Calculated properties

| crystal | case | method | remark | core-level Co 2p3/2 binding energy (from the Fermi level, calibrated to one measured line) [eV] |
|---|---|---|---|---|
| pristine Co(0001) | surface Co atom (bonded to 9 Co, and to Cl of the adsorbate; 0.1 Å above the adsorbate-free surface's top heavy atom; one of 2 alike) beside the adsorbed product of the step BCl3 → BCl2* + Cl*, adsorption density 1.19 nm⁻² | RPBE ΔSCF on r2SCAN+rVV10 geometries | its lab check passed, but had no case like this; its calibration, in a metal, may not carry over; the product may have lower forms; about the mean of a spin-split line | 778.11 |